Calculated properties

[HSE06 on r²SCAN geometries] indium gallium oxide (amorphous, 1 In per 5 Ga), Ga atom (bonded to 5 O; 3.55 Å from the defect) at an O vacancy (charge 0; the missing O was bonded to 1 In and 2 Ga; nearest metals Ga at 1.5 Å, Ga at 1.7 Å, In at 2.2 Å, Ga at 3.5 Å and Ga at 3.6 Å) (remark: such values missed their lab check; a learned potential made the glass): gallium-71 quadrupolar coupling C_Q = 16.0 MHz
[HSE06 on r²SCAN geometries] gallium zinc oxide (amorphous, 5 Ga per 1 Zn), Ga atom (bonded to 5 O at 1.87 to 1.97 Å), defect-free, melt-quenched sample 3 (remark: such values missed their lab check; a learned potential made the glass; the sign means little, as η is near 1): gallium-71 quadrupolar coupling C_Q = -8.8 MHz
[r2SCAN meta-GGA] gallium zinc oxide (amorphous, 2 Ga per 1 Zn), Ga atom (bonded to 4 O at 1.82 to 1.90 Å) (the 3rd highest in coupling of 4 such), defect-free, melt-quenched sample 7 (remark: such values missed their lab check; a learned potential made the glass): gallium-71 quadrupolar coupling C_Q = 13.0 MHz, η (EFG) = 0.54
[r2SCAN meta-GGA] amorphous 1:4:1 indium-gallium-zinc oxide, Ga atom (neighbours O at 1.89, 1.93, 2.02 and 2.06 Å; H at 1.60 Å; nearest metal In at 3.05 Å; 1.6 Å from the defect) at an O vacancy holding one H (charge +1; as H on metal; the missing O was bonded to 2 Ga; nearest metals Ga at 1.8 Å, Ga at 2.4 Å, Zn at 2.7 Å, Ga at 2.9 Å and Zn at 3.0 Å) (remark: such values missed their lab check; a learned potential made the glass): gallium-71 quadrupolar coupling C_Q = -19.2 MHz, η (EFG) = 0.36